First-principles data

According to DFT-r2SCAN, O on As's site next to a vacancy of As in zinc-blende GaAs [F-43m] (net spin 1 μB at charge -1 and 0 μB at charge -2, in a metastable form at charge -1) (remark: one charge is never the lowest (negative U); the same atoms are lower as another defect; one vibration describes it poorly; the carrier changes its orbital on the way; such barriers missed their lab check, and real ones can be far lower) has an E_b,n (classical, CC diagram, q = -1 before capture) of 0.07 eV, a Marcus barrier height for electron trapping at the defect with charge -1 of 0.05 eV and a ΔE_b for h⁺ capture (Marcus), initial charge state -2 of 0.11 eV. According to binary-encounter-Bethe (BEB) theory on G0W0 levels//ωB97X-D3(BJ), gaseous [InI3]2 (name: indium triiodide dimer) (remark: not checked against measurements) has a total ionisation cross section σ_ion for 70 eV electrons of 39.4 Å², a total ionisation cross section σ_ion for 100 eV electrons of 36.3 Å², a total ionisation cross section σ_ion for 200 eV electrons of 27.0 Å², a total ionisation cross section σ_ion for 500 eV electrons of 15.3 Å² and a total ionisation cross section σ_ion for 1000 eV electrons of 9.15 Å². According to DFT-r2SCAN, the Zr–Si complex (Zr_Hf–Si_Hf) in monoclinic HfO2 [P2_1/c] (charge -1, C1 symmetry, local vibrational mode: the highest of 2, mainly a stretch of O-Si) has a fractional contribution to the kinetic energy of the mode from one oxygen atom located 1.67 Å from the defect silicon of 0.70, a mode kinetic energy fraction on the defect Si of 0.15 and a fractional contribution to the kinetic energy of the mode from one oxygen atom located 1.70 Å from the defect silicon of 0.06. At the DFT-r2SCAN level, the Zr_Cu–Cl_Cu defect pair in Cu [Fm-3m] (108-atom host supercell) shows a d(Zr–Cl) in the lowest-energy structure found of 2.56 Å. According to HISS, the oxygen monovacancy in the near-interface region of HfO2/SiO2 on (001) Si0.75Ge0.25 under Si-matched in-plane strain (depth 2.8 Å into a-SiO2 above interface 1, the upper Si0.75Ge0.25(001) face, bonded to 2 Si) (remark: one site in one model; shallow levels aren't counted) has a charge state stable throughout the band gap of Si0.75Ge0.25 of 0.00 e. According to PBEsol with a finer k-mesh on r2SCAN+rVV10 geometries, (0001)-oriented wurtzite Al0.67Sc0.33N between shorted (110)-oriented molybdenum electrodes (8 cation planes thick, ordered alloy with zigzag chains of the rarer cation, bcc Mo strained to fit the film, abrupt single-domain model, polarized from bottom to top, with one N vacancy in the layer of cation plane 2 from the bottom, one per 83 Å², neutral cell) (remark: not checked against measurements) has an uncorrected energy cost of creating a vacancy, taking N2 at 0 K as the reference state of 3.96 eV. At the DFT-HSE06 level, Ni on Mg's site in MgO [Fm-3m] (in its lowest form at each charge) (remark: the supercell may bias an open shell's anisotropy; not checked against measurements) shows a P_min (q = -1, E_F at VBM), lowest principal value of the elastic dipole tensor P_ij (P > 0 for expansion) of 1.6 eV, a second-largest principal value of the elastic dipole tensor P_ij at q = -1 with the Fermi level at the valence band edge (positive sign for expansion) of 4.3 eV and a largest elastic dipole eigenvalue at charge -1, Fermi energy at the valence-band maximum (positive if the lattice expands) of 7.1 eV. At the DFT-HSE06 level, the O_N point defect near the interface of SiO2 on Si3N4 (interface 2, depth 0.5 Å into a-Si3N4, 3 silicon neighbors) (remark: one site in one model) shows a net spin moment, q = +1 of 0.00 Bohr magnetons, a d(O–Si), shortest bond of the O atom, q = +1 of 1.643 Å and an IAO atomic charge of O for the defect in charge state +1 of -0.89 e. At the ωB97M-V/SMD//B3LYP-D4 with no outer waters level, the aqueous [Hf(C4H3O5)(OH)(H2O)3] complex (distorted capped octahedral, singlet, ligand bound by 1 alcohol O and 2 carboxyl O; ligand, in any protonation state: L-malate) shows an energy of the highest occupied molecular orbital of -9.653 eV, an E_LUMO (possibly a diffuse state) of 0.546 eV, a continuum solvation energy of -314.8 kJ/mol and a μ of 24.13 D. According to DFT-PBEsol, La diffusion along the coincidence interface of Rh(111) with Al-terminated α-Al2O3(0001) (matched at 3:1 surface cells, rotated by 30°, Al2O3 strained by -2.2% and -2.2%) (remark: the same calculation in r2SCAN missed its lab check; an idealized interface; the cell's two interfaces act on each other across the thin layer) has a relative energy of substitutional La, referenced to the most stable La state there of 0.62 eV and a ΔE(La_Rh–V_Rh) vs. the lowest-energy La configuration there of 0.00 eV. At the optB88-vdW//rev-vdW-DF2 level, Cu(P(CH3)3)Cp adsorbed on Al-terminated θ-CuAl2(001) precovered with 6.6 CH3 per nm² (1.83 nm² cell) (remark: the same calculation in rev-vdW-DF2 missed its lab check on clean surfaces) shows a formation energy (against Cu(P(CH3)3)Cp(g)) of -0.88 eV. At the r2SCAN with a full core hole level, an O atom (neighbours Ga at 1.89 Å (which has 5 O), In at 2.27 Å (5 O), In at 2.28 Å (6 O), In at 2.34 Å (7 O)) in a-In–Ga–Zn–O with cation ratio In:Ga:Zn = 4:1:1 (quenched sample no. 6, free of defects, convolved with a 1 eV broadening function, energies calibrated on the observed peak of ZnO) (remark: not checked against measurements; a learned potential made the glass) shows a peak absorption cross section at the oxygen K edge (1st peak out of 2) of 1.14 Mb and a σ_abs at O K-edge peak 2 of 2 of 0.85 Mb. According to DD-r2SCAN, Bi on the B site in cubic BAs [F-43m] (net spin moment: 1 μB for charge +1, 0 μB for charge 0) (remark: such values missed their lab check) has a Franck–Condon relaxation energy in charge state +1 after a vertical transition from charge state 0 of 0.21 eV, a S (q = +1, from the q = 0 geometry) of 22, an effective vibrational energy ħΩ of the charge +1 state along the +1/0 configuration coordinate of 10 meV, a Franck–Condon relaxation energy in charge state 0 after a vertical transition from charge state +1 of 0.08 eV, a S (q = 0, from the q = +1 geometry) of 9.6 and an effective vibrational energy ħΩ of the charge 0 state along the +1/0 configuration coordinate of 9 meV. At the r2SCAN with a full core hole level, an O atom (neighbours Ga at 1.85 Å (which has 4 O), Ga at 1.86 Å (4 O), Ga at 1.96 Å (5 O); 3.0 Å from the defect) at an O vacancy (charge +2; the missing O was bonded to 3 Ga; nearest metals Ga at 2.2 Å, Ga at 2.6 Å, Ga at 2.6 Å, Ga at 3.1 Å and Ga at 3.2 Å) in amorphous In-Ga oxide (In:Ga = 1:2) (remark: such values missed their lab check; a learned potential made the glass; includes a lasting rearrangement of the glass) shows an O K-edge absorption onset shift relative to the same atom without the defect of -0.31 eV and a ΔE_centroid (O K-edge XAS, relative to the same atom without the defect) of 0.04 eV. According to HSE06//r2SCAN+rVV10, the removal of one surface atom as H2O(g) on α-quartz SiO2(10-10) with 7.6 vicinal silanols per nm², after adsorbing 6.1 HCl per nm² (surface area of 1.31 nm² per cell) (remark: not checked against measurements; an upper bound) has a ΔE_removal at the most favorable site found, with any ligands drawn from the surface of 0.73 eV. According to RPBE//r2SCAN+rVV10, the etch step (*Si)CH3 + H(g) → *Si• + CH4(g) (H• breaking the last C-Si back bond, from the C side; once the site has reacted with 2 H2) on H-terminated 4H-SiC(000-1) (one H per surface C atom) (simulation cell of 0.98 nm²) (remark: r2SCAN+rVV10 missed its lab check on barriers; a lower path may exist; may include the relief of strain in an etched pit; on the hexagonally stacked one of this polytype's two terraces; semilocal DFT tends to lower or remove radicals' barriers) has a backward activation energy E_a,b (adsorbed products as reference) of 3.23 eV. At the DFT-HSE06 level, the vacancy–Ge complex (V_Y–Ge_Y) in cubic Y2O3 (q = -1, S = 1/2, 6-fold and 6-fold coordinated Y sites with mean O–Y distances of 2.28 and 2.28 Å, approximate C1 symmetry) (remark: this charge is never the stable one) shows a combined contribution of all germanium atoms to the net spin magnetisation of 0.00 electrons, a combined contribution of all oxygen atoms to the net spin magnetisation of 1.02 electrons and a combined contribution of all yttrium atoms to the net spin magnetisation of -0.02 electrons. At the r2SCAN+rVV10 level, a 6-atom In cluster on bare β-Mo2N(001) (lowest form found, unreacted with the surface) (remark: this method missed its lab check; a larger cell may hold a lower, longer shape; the slab's magnetism may be an artefact) shows a −E_form per atom of the adsorbed cluster, relative to isolated adatoms (positive = stable) of 0.13 eV, an energy required to detach a single atom from the cluster onto the bare surface as an isolated adatom of 0.03 eV, an average binding energy per atom of the supported cluster, free-atom reference (positive = bound) of 3.27 eV, an energy cost of dividing into two surface-bound clusters with 4 and 2 atoms of 0.19 eV and an energy cost of dividing into two surface-bound clusters with 3 and 3 atoms of 0.00 eV. At the RPBE ΔSCF on r2SCAN+rVV10 geometries level, a Cl atom (bonded to Zr, and to Ta of the surface; one of 4 alike) of intact adsorbed ZrCl4 on adsorbate-free cubic-phase TaN(100) with structural distortion (θ = 0.65 nm⁻²) (remark: not checked against measurements; the thin slab distorts; the surface is metastable, as it has a lower form; the slab is probably too thin, so it may be 0.4 eV off) shows a ΔBE(Cl 2p3/2) vs. Cl bonded to Zr in ZrCl4(g) (adsorbate-free surface work function Φ added) of -3.08 eV. According to LAK on r2SCAN geometries, an O atom (bonded to 4 In; 2.80 Å from the defect) at an O vacancy with one H 2.1 Å away (charge -1; as H on metal; the missing O was bonded to 3 In; the metals nearest to the vacant site are In at 1.6 Å, In at 1.8 Å, In at 2.1 Å, In at 3.6 Å and In at 3.8 Å) in non-crystalline In2O3 (remark: such values missed their lab check; a learned potential made the glass; it may ionize in a larger cell; metals trap two of the electrons, and in HSE06 such forms are almost never as stable as charge +1) has a C_Q(¹⁷O) of 1.95 MHz. According to HSE06-D3(BJ) on r2SCAN+rVV10 geometries, one Cl atom on free-standing monolayer h-BN with a four-atom hole (one N and its three neighbours) whose 6 rim atoms each carry one H (at the transition state for passing through) has a total magnetic moment of 1 Bohr magnetons and a calculated gap between the highest occupied and lowest unoccupied states at Γ for a sheet supercell of 74 atoms of 1.05 eV. According to r2SCAN+rVV10, zinc blende ZnS doped with 4.17% Ca on the cation sites (fully relaxed Zn46Ca2S48 supercell, one special quasi-random structure) has an average Bader charge per Zn atom of 0.96 e, an average Bader charge per Ca atom of 1.50 e and an average Bader charge per S atom of -0.99 e. At the HSE06 ΔSCF on r2SCAN+rVV10 geometries level, a surface Ti atom (bonded to 5 O, and to N of the adsorbate; 0.7 Å below the adsorbate-free surface's top heavy atom) beside the adsorbed product of the step SiH3(NiPr2) → SiH3* + NiPr2* on bare rutile TiO2(110) (coverage 0.87 per nm²) (remark: its lab check passed, but had no case like this; the product may have lower forms; less sure for a transition metal in a compound) shows a Ti 2p3/2 chemical shift referenced to the substrate's own Ti 2p3/2 line of -0.85 eV. At the HISS level, W in an interstitial position in α-Al2O3 (net spin moment: 1 μB for charge +5, 0 μB for charge +4) (remark: one charge is never the lowest (negative U); the same atoms are lower as another defect; it has rearranged away from the named sites; an unsure charge correction; this method missed its lab check) shows an ε(+5/+4) − E_v of 3.40 eV and an E_c − ε(+5/+4) of 6.05 eV.